DFT-r2SCAN run on rhombohedral cesium potassium zinc phosphide Cs2K2ZnP2 in R-3m, no. 166, +1.5% biaxial strain in the (11-20) plane finished: low-frequency dielectric constant = 9.1
DFT-PBEsol run on Mg8Te7O in P3m1 (remark: doubtful) finished: low-frequency dielectric constant = 9.8
DFT-PBEsol run on monoclinic Ag3NbS2TeSe in Cm, no. 8, +1% biaxial strain in the (001) plane finished: low-frequency dielectric constant = 6.5
DFT-r2SCAN run on FrNa2AsS4 in I-42m, +2.25% biaxial strain in the (100) plane, other dimensions held finished: low-frequency dielectric constant = 7.1
DFT-r2SCAN run on monoclinic ordered Al0.5Ga0.5TaO4 in Cm, no. 8 finished: low-frequency dielectric constant = 12.1
DFT-r2SCAN run on monoclinic Cs5F4Cl in C2/m, no. 12, +1.12% shear strain between [100] and [010] finished: low-frequency dielectric constant = 10.0
DFT-PBEsol run on monoclinic bismuth tin oxide Bi2Sn2O7 in C2/m, no. 12 finished: low-frequency dielectric constant = 20.0
DFT-PBEsol run on rhombohedral calcium palladium bismuth oxide CaPdBi2O6 in R3, no. 146 (remark: doubtful) finished: low-frequency dielectric constant = 34.4
GAM run on H4SnNI3 in R3 (remark: doubtful) finished: low-frequency dielectric constant = 9.4
DFT-r2SCAN run on monoclinic ZrMo2O8 in C2/c, no. 15, +2% uniaxial strain along [100], other dimensions held finished: low-frequency dielectric constant = 14.8
DFT-PBEsol run on Fr2Li2Hg2Te3Se in C2 (remark: doubtful) finished: low-frequency dielectric constant = 14.4
r2SCAN+D3(BJ) run on tetragonal Rb2CdF2I2 in I4/mmm, no. 139 finished: low-frequency dielectric constant = 7.1
r2SCAN+D3(BJ) run on Ca2SnO4 in Pnma finished: low-frequency dielectric constant = 8.4
DFT-PBEsol run on orthorhombic beryllium cadmium sulfide BeCd2S3 in Cmc21, no. 36 finished: low-frequency dielectric constant = 9.4
DFT-r2SCAN run on Ba4BiAs3O10 in P1 finished: low-frequency dielectric constant = 18.3
DFT-PBEsol run on orthorhombic ordered Ga0.4Al0.6P0.6As0.4 in Imm2, no. 44 finished: low-frequency dielectric constant = 11.9
DFT-PBEsol run on tetragonal ordered Ba0.25Sr0.75SnO3 in P4/mmm, no. 123 finished: low-frequency dielectric constant = 64.2
DFT-PBEsol run on tetragonal rubidium beryllium oxide Rb2BeO2 in I4/mmm, no. 139 finished: low-frequency dielectric constant = 7.3
DFT-PBEsol run on PbZnSe2 in Pmn21 finished: low-frequency dielectric constant = 16.5
DFT-r2SCAN run on triclinic Ca2Zr2PbGeO10 in P1, no. 1 finished: low-frequency dielectric constant = 16.9
DFT-PBEsol run on trigonal cesium cadmium yttrium fluoride CsCdYF6 in P312, no. 149, on the lattice of RbCdYF6 finished: low-frequency dielectric constant = 6.5
DFT-PBEsol run on tetragonal Cs2HgGeSe4 in I-42m, no. 121, -2.4% uniaxial strain along [110] finished: low-frequency dielectric constant = 10.0
DFT-r2SCAN run on trigonal potassium lithium cadmium oxide KLiCdO2 in P3m1, no. 156 finished: low-frequency dielectric constant = 9.5
DFT (LDA) run on wurtzite BeO in P63mc, -2% biaxial strain in the (10-10) plane finished: low-frequency dielectric constant = 6.6; vs experiment: unstrained BeO (P63mc): static permittivity 6.5 (298 K)